Computed values

rev-vdW-DF2 run on reaction CoCp2* → Co(Cp)* + (Cp)* on Co/Si-terminated CoSi(100) precovered with 14.1 Si per nm², in-plane cell area 1.56 nm² (remark: DFT didn't follow the whole path) finished: breaking Co-C bond distance at the TS = 2.54 Å, magnitude of the imaginary frequency at the transition state in the rigid-slab approximation = 226 1/cm, net adsorbate charge at the transition state from Bader analysis = -0.98 e, ZPE difference between transition state and initial state = -0.09 eV